Calculated properties

| Formula | Symmetry | Case | measured | Functional | Remark | Result |
|---|---|---|---|---|---|---|
| Ag3CuS2 | Ibam | - | - | LDA | - | hole effective mass mh* harmonically averaged over directions 0.981 m₀ |
| TiVCSn | P3m1 | P = 12 GPa | - | PBEsol | - | DOS within ~0.2 eV of EF 0.870 states/eV per atom; spin polarization near the Fermi level 9.13 %; maximum local spin moment 0.463 μB |
| Fe4CoPd | Pm | - | - | r2SCAN | - | net magnetic moment μ 2.20 μ_B/atom |
| Co4HfZrSi4 | C2/m | - | - | r2SCAN | - | cell length a 10.27 Å; b 3.708 Å; unit cell dimension c 7.417 Å; D_calc 7.788 g cm⁻³; mean nearest-neighbor separation 2.348 Å; ∠(a, c) of the conventional cell 111.2 ° |
| Tl2Ba2CuO6 | I4/mmm | -1% uniaxial strain along [001] | - | PBEsol | doubtful | uniaxial tensile stress (negative in compression) -0.947 GPa |
| RuIr5 | C2/m | -3.6% uniaxial strain along [001] | - | r2SCAN | - | longest center-to-vertex distance in the Ru coordination polyhedron 2.750 Å; average transverse strain 0.876 % |
| Cd3Be3SSe5 | P3m1 | - | - | PBEsol | - | volume per atom 21.7 Å³ per atom |
| Ni2InSb | Pmn2_1 | -4.5% axial strain in the [001] direction | - | PBEsol | - | DOS within ~0.2 eV of EF 0.482 states/eV per atom; strain energy Es 4.601 meV atom⁻¹ |
| BaCaZrTiO6 | F-43m | - | - | PBEsol | doubtful | hole effective mass mh* harmonically averaged over directions 1.214 m₀ |
| GaS | - | isolated sheet, cell parameters taken from GaSe | - | PBE | - | calculated bandgap energy 1.28 eV |
| Sn4PtSe10 | P-3m1 | +1% axial strain in the [11-20] direction | - | vdW-DF-cx | doubtful: the gap is so narrow that the bands may be crossed or inverted | calculated bandgap energy 0.03 eV |
| GeSe2 | - | sheet | - | PBEsol | doubtful | DOS within ~0.2 eV of EF 0.308 states/eV per atom |
| TaW2ReSe8 | Pmm2 | -1.6% axial strain in the [001] direction | - | PBE+D3(BJ) | - | longest center-to-vertex distance in the Se coordination polyhedron 2.567 Å; average transverse strain 0.265 % |
| lonsdaleite Si | - | +3% equibiaxial strain in (0001) | unstrained Si (phase not stated): electron mass = 0.19 m_e (smallest effective mass) | PBEsol | doubtful: the gap is so narrow that the bands may be inverted | effective mass of electrons 0.28 m₀ |
| VTiSi2 | Cmmm | +3% axial strain in the [001] direction | - | MS2 | - | volume per atom 13.8 Å³ per atom |
| SnZnTe2 | - | isolated sheet, in-plane εxx = εyy = +1.5% | - | LAK | doubtful | effective mass of electrons 0.17 m₀ |
| Mn3WP2As2 | Pm | - | - | PBEsol | - | DOS within ~0.2 eV of EF 0.519 states/eV per atom; spin polarization near the Fermi level -21.99 %; maximum local spin moment 1.927 μB |
| Al3P2As | P3m1 | -1.2% equibiaxial strain in (0001) | - | PBEsol | - | perpendicular strain ε⊥ along the (0001) normal 0.678 % |
| HgCdSeTe | P2221 | - | - | r²SCANh | - | calculated bandgap energy 0.62 eV |
| WS2 | - | isolated sheet, in-plane εxx = εyy = +1% | - | PBE | without LO-TO splitting | top zone-centre optical mode 421 1/cm |
| TiS2 | P-3m1 | - | band gap = 0.3 eV (CdI2 type, single crystal) | LDA (VWN) | - | calculated bandgap energy 0.00 eV |
| HfTe2 | P-3m1 | - | - | LDA | - | lowest zone-center optical phonon frequency (negative if imaginary) 106.2 1/cm |
| BaSrTi2O6 | P4mm | +3% (001) biaxial strain, out-of-plane dimension fixed | - | PBEsol | - | effective mass of electrons 0.62 m₀ |
| ScNbO4 | P-4m2 | - | - | PBE | doubtful | effective mass of electrons 0.64 m₀ |
| Cd2AsBr | P3m1 | - | - | optB88-vdW | - | volume per atom 32.6 Å³ per atom |
| Na3LiNb4O12 | C2 | - | - | PET-MAD-S 1.6 (machine-learned potential) | - | volume per atom 13.4 Å³ per atom |
| Pt3S2Se4 | P-3m1 | - | - | HSE06 | - | calculated bandgap energy 0.00 eV |
| Ti3VO8 | Cm | - | - | MACE-MPA-0 (machine-learned potential) | - | bulk elastic modulus 157 GPa |
| NaCl-type HoAs | - | - | a = 5.769 Å (NaCl type) | PBE | - | cell length a 5.830 Å; D_calc 8.040 g cm⁻³; mean nearest-neighbor separation 2.915 Å |
| HfZrTi4N6 | P3m1 | - | - | RPBE | - | DOS within ~0.4 eV of EF 0.390 states/eV per atom |
| PtNiAl3 | P3m1 | P = 12 GPa | - | r2SCAN | - | volume per atom 13.8 Å³ per atom |
| CsLaS2 | R-3m | +2% equibiaxial strain in (0001) | - | PET-OMAD-S (machine-learned potential) | - | lowest zone-center optical phonon frequency (negative if imaginary) 54.34 1/cm |